DFT results

Formula, Space group, System, Theory, Remark, Result, measured
Rh4CoAl5, "P4/mmm, #123", -, r²SCAN+rVV10, -, electronic density of states near the Fermi level (within about 0.2 eV) 0.221 states/eV per atom; degree of spin polarisation around E_F 17.70 %; largest on-site spin moment 0.714 μ_B, -
Pt2Te3, "R-3m, #166", -, GGA-PBEsol, -, electronic density of states near the Fermi level (within about 0.2 eV) 0.279 states/eV per atom, -
In2CoNiSn2, R3m, -, DFT-LDA, -, electronic density of states near the Fermi level (within about 0.2 eV) 0.593 states/eV per atom, -
In3BP4, "Imm2, #44", biaxially strained by +2.4% in the (001) plane, GGA-PBEsol, -, electronic density of states near the Fermi level (within about 0.2 eV) 0.076 states/eV per atom; elastic strain energy 5.165 meV per atom; direction-averaged in-plane stress σ_ip (positive for tension) 1.658 GPa, -
TaNbCo4Mo2, "P-4m2, #115", "biaxially strained by +1.5% in the (001) plane, cell otherwise fixed", r²SCAN, -, electronic density of states near the Fermi level (within about 0.2 eV) 1.343 states/eV per atom; elastic strain energy 8.414 meV per atom; direction-averaged in-plane stress σ_ip (positive for tension) 6.929 GPa, -
Ti2Se3, R-3m, +1% uniaxial strain along [11-20], rVV10, -, electronic density of states near the Fermi level (within about 0.2 eV) 1.072 states/eV per atom; elastic strain energy 0.395 meV per atom; uniaxial stress σ (positive in tension) 0.817 GPa, -
Zr2WCr2Mo, "C2/m, #12", -, revTPSS, -, electronic density of states near the Fermi level (within about 0.2 eV) 0.600 states/eV per atom, -
MnCoGe, "I4mm, #107", -, GGA-PBEsol, -, electronic density of states near the Fermi level (within about 0.2 eV) 0.752 states/eV per atom; average band velocity magnitude at E_F 2.740 10⁵ m/s; degree of spin polarisation around E_F -14.58 %; polycrystalline shear modulus in the Voigt-Reuss-Hill approximation 58.23 GPa; E_VRH 156.1 GPa; elastic tensor component C12 110.7 GPa, -
Ag3PrBi2, "P-3m1, #164", -, GGA-PBEsol, -, electronic density of states near the Fermi level (within about 0.2 eV) 1.695 states/eV per atom; degree of spin polarisation around E_F 92.74 %; largest on-site spin moment 2.058 μ_B, -
ZrAl6, "Fm-3m, #225", -, HSE, doubtful, electronic density of states near the Fermi level (within about 0.2 eV) 0.333 states/eV per atom, -
L10 NiFe, -, +3.38% [100]/[001] shear strain, HSE, -, electronic density of states near the Fermi level (within about 0.2 eV) 0.370 states/eV per atom; degree of spin polarisation around E_F -49.05 %; largest on-site spin moment 3.038 μ_B, "unstrained Fe0.5Ni0.5 (alloy, Fm-3m): ordered moment = 2.6 μB (for Fe, neutron diffraction and magnetometry)"
HfMo4N4, I4/m, -, OFR2, -, electronic density of states near the Fermi level (within about 0.2 eV) 0.455 states/eV per atom, -
RhCoInAl, "F-43m, #216", -, HSE, -, electronic density of states near the Fermi level (within about 0.2 eV) 0.261 states/eV per atom; average band velocity magnitude at E_F 5.529 10⁵ m/s, -
W5Mn, Cmmm, -, r²SCAN, -, electronic density of states near the Fermi level (within about 0.2 eV) 0.573 states/eV per atom; degree of spin polarisation around E_F 41.46 %; largest on-site spin moment 2.694 μ_B, -
PbRhF6, "R-3, #148", -, BEEF-vdW, -, electronic density of states near the Fermi level (within about 0.2 eV) 0.813 states/eV per atom; degree of spin polarisation around E_F -85.52 %; largest on-site spin moment 0.626 μ_B, -
Ag7In, "Fm-3m, #225", -, GGA-PBEsol, -, electronic density of states near the Fermi level (within about 0.2 eV) 0.206 states/eV per atom, -